According to r2SCAN, a Ga atom (bonded to 5 O; 3.93 Å from the defect) at an O vacancy (charge 0; the missing O was bonded to 2 In and 1 Zn; nearest metals Zn at 1.7 Å, In at 1.8 Å, In at 2.2 Å, Zn at 2.7 Å and Zn at 3.1 Å) in InGaZnO₄ in the amorphous phase (remark: such values missed their lab check; a learned potential made the glass) has a ⁷¹Ga QCC (C_Q) of -16.1 MHz and a η (EFG) of 0.58.
At the r2SCAN level, a Ga atom (bonded to 4 O; to 5 O without the defect; 3.90 Å from the defect) at an O vacancy (charge +2; the missing O was bonded to 3 Ga; nearest metals Ga at 1.9 Å, Ga at 2.0 Å, Ga at 2.1 Å, Ga at 2.7 Å and Ga at 2.9 Å) in Ga₂O₃ in the amorphous phase (remark: such values missed their lab check; a learned potential made the glass) shows a ⁷¹Ga QCC (C_Q) of 23.7 MHz and a η (EFG) of 0.77.
At the r2SCAN with semicore states level, a Ga atom (bonded to 4 O at 1.78 to 1.94 Å) in non-crystalline In–Ga–Zn oxide with [In]:[Ga]:[Zn] = 1:2:1 (pristine structure from quench run 1) (remark: such values missed their lab check; a learned potential made the glass) shows a ⁷¹Ga QCC (C_Q) of 24.2 MHz.
According to r2SCAN, a Ga atom (bonded to 4 O; 3.82 Å from the defect) at an O vacancy holding one H (charge -1; as H on metal; the missing O was bonded to 1 In and 2 Zn; nearest metals Zn at 1.8 Å, In at 2.1 Å, Zn at 2.8 Å, Zn at 2.8 Å and Zn at 3.0 Å) in non-crystalline In–Ga–Zn oxide with [In]:[Ga]:[Zn] = 1:3:6 (remark: such values missed their lab check; a learned potential made the glass; it may ionize in a larger cell; metals trap two of the electrons, and in HSE06 such forms are almost never as stable as charge +1) has a ⁷¹Ga QCC (C_Q) of 25.3 MHz and a η (EFG) of 0.60.